First-principles data

When W₂MoSe₄S₂ (No. 156) is calculated with r2SCAN+rVV10, the EFG Vzz (Mo) is -8.56 ×10²¹ V/m², the asymmetry parameter of the electric field gradient at Mo is 0.00, the size of the Mo NMR quadrupolar coupling CQ is 4.56 MHz and the frequency of the uppermost Mo NQR line is 1.37 MHz.
We ran r2SCAN+U on Fe₂(SeO₄)₃ (No. 148) and found that its EFG Vzz (Se) is 2.36 ×10²¹ V/m² and its asymmetry parameter of the electric field gradient at Se is 0.90.
We ran r2SCAN+U on ScNpO₄ (No. 65) and found that its EFG Vzz (Sc) is 4.47 ×10²¹ V/m², its asymmetry parameter of the electric field gradient at Sc is 0.46, its size of the Sc NMR quadrupolar coupling CQ is 23.8 MHz and its frequency of the uppermost Sc NQR line is 4.99 MHz.
When EuAu₃(CN)₆·3H₂O (No. 193) is calculated with r2SCAN+rVV10, the EFG Vzz (N) is -7.13 ×10²¹ V/m², the asymmetry parameter of the electric field gradient at N is 0.07, the size of the N NMR quadrupolar coupling CQ is 3.53 MHz, the frequency of the uppermost N NQR line is 2.70 MHz, the EFG Vzz (H) is 3.83 ×10²¹ V/m² and the asymmetry parameter of the electric field gradient at H is 0.14.
We ran DFT (r2SCAN) on Sc₆PdAl₃ (No. 11) and found that its EFG Vzz (Pd) is 2.84 ×10²¹ V/m², its asymmetry parameter of the electric field gradient at Pd is 0.30, its size of the Pd NMR quadrupolar coupling CQ is 45.3 MHz and its frequency of the uppermost Pd NQR line is 13.3 MHz.
When La₆RhAg₂C (No. 14) is calculated with DFT (r2SCAN), the EFG Vzz (Rh) is -0.99 ×10²¹ V/m², the asymmetry parameter of the electric field gradient at Rh is 0.97, the EFG Vzz (Ag) is -4.98 ×10²¹ V/m², the asymmetry parameter of the electric field gradient at Ag is 0.85, the EFG Vzz (C) is -0.19 ×10²¹ V/m² and the asymmetry parameter of the electric field gradient at C is 0.90.
When Hf₄Ni₃Pd (No. 25) is calculated with DFT (r2SCAN), the EFG Vzz (Pd) is 13.0 ×10²¹ V/m², the asymmetry parameter of the electric field gradient at Pd is 0.39, the size of the Pd NMR quadrupolar coupling CQ is 207 MHz and the frequency of the uppermost Pd NQR line is 60.3 MHz.
When Ag₂HgSnSe₂S₂ (No. 5) is calculated with r2SCAN+rVV10, the EFG Vzz (Ag) is -6.71 ×10²¹ V/m², the asymmetry parameter of the electric field gradient at Ag is 0.68, the EFG Vzz (Sn) is -1.82 ×10²¹ V/m², the asymmetry parameter of the electric field gradient at Sn is 0.35, the EFG Vzz (Se) is -23.6 ×10²¹ V/m² and the asymmetry parameter of the electric field gradient at Se is 0.94.
When Ca₂Cu₃Ga₅ (No. 115) is calculated with DFT (r2SCAN), the EFG Vzz (Ca) is -0.72 ×10²¹ V/m², the asymmetry parameter of the electric field gradient at Ca is 0.60, the size of the Ca NMR quadrupolar coupling CQ is 0.708 MHz and the frequency of the uppermost Ca NQR line is 0.146 MHz.
We ran DFT (r2SCAN) on Na₂H₂Se (No. 15) and found that its EFG Vzz (Na) is 0.128 ×10²¹ V/m², its asymmetry parameter of the electric field gradient at Na is 0.31, its size of the Na NMR quadrupolar coupling CQ is 0.322 MHz, its frequency of the uppermost Na NQR line is 0.164 MHz, its EFG Vzz (H) is 3.02 ×10²¹ V/m² and its asymmetry parameter of the electric field gradient at H is 0.00.
We ran r2SCAN+rVV10 on RbNa2NbBr8 (P-1) and found that its EFG Vzz (Rb) is -4.37 ×10²¹ V/m², its asymmetry parameter of the electric field gradient at Rb is 0.81, its size of the Rb NMR quadrupolar coupling CQ is 14.1 MHz, its frequency of the uppermost Rb NQR line is 7.79 MHz, its EFG Vzz (Na) is 1.18 ×10²¹ V/m² and its asymmetry parameter of the electric field gradient at Na is 0.57.
We ran DFT (r2SCAN) on Ta3V3Ir2 (R32) and found that its EFG Vzz (Ta) is 16.7 ×10²¹ V/m², its asymmetry parameter of the electric field gradient at Ta is 0.01, its size of the Ta NMR quadrupolar coupling CQ is 1280 MHz, its frequency of the uppermost Ta NQR line is 274 MHz, its EFG Vzz (V) is -0.81 ×10²¹ V/m² and its asymmetry parameter of the electric field gradient at V is 0.10.
We ran DFT (r2SCAN) on Ba₂Ag₃GaAl₄ (No. 115) and found that its EFG Vzz (Ba) is 3.11 ×10²¹ V/m², its asymmetry parameter of the electric field gradient at Ba is 0.65, its size of the Ba NMR quadrupolar coupling CQ is 17.7 MHz, its frequency of the uppermost Ba NQR line is 9.47 MHz, its EFG Vzz (Ga) is -4.63 ×10²¹ V/m² and its asymmetry parameter of the electric field gradient at Ga is 0.00.
We ran DFT (r2SCAN) on Ca₂Ru₂Ga₃ (No. 12) and found that its EFG Vzz (Ca) is -3.74 ×10²¹ V/m², its asymmetry parameter of the electric field gradient at Ca is 0.31, its size of the Ca NMR quadrupolar coupling CQ is 3.69 MHz, its frequency of the uppermost Ca NQR line is 0.782 MHz, its EFG Vzz (Ru) is -10.4 ×10²¹ V/m² and its asymmetry parameter of the electric field gradient at Ru is 0.42.
We ran DFT (r2SCAN) on CsBa₂Cr₂H₁₁ (No. 139) and found that its EFG Vzz (Cs) is 1.80 ×10²¹ V/m², its asymmetry parameter of the electric field gradient at Cs is 0.00, its size of the Cs NMR quadrupolar coupling CQ is 0.149 MHz, its frequency of the uppermost Cs NQR line is 0.032 MHz, its EFG Vzz (Ba) is 0.64 ×10²¹ V/m² and its asymmetry parameter of the electric field gradient at Ba is 0.00.
We ran DFT (r2SCAN) on YMnGe3 (P63/mmc) and found that its EFG Vzz (Ge) is -1.27 ×10²¹ V/m², its asymmetry parameter of the electric field gradient at Ge is 0.55, its size of the Ge NMR quadrupolar coupling CQ is 6.00 MHz and its frequency of the uppermost Ge NQR line is 0.974 MHz.